Computed values

CuH<sub>2</sub>NaO<sub>2</sub> [C2] | r2SCAN | electron band mass: 1.05 mₑ
As<sub>3</sub>BiSe<sub>2</sub>Te<sub>4</sub> [Imm2] | PBEsol | average volume per atom: 26.0 Å^3/atom